Simulation summary

Compound & Method & Remark & Result \\
\hline
ScSi on 6H-SiC(0001) & r2SCAN with HSE06 band edges & this method failed its lab check & Schottky barrier Φ_n 0.90 eV; Schottky barrier Φ_p 2.01 eV \\
FeNi3/β-Ga2O3(-201) contact & r2SCAN & - & interface energy 2.06 J/m² \\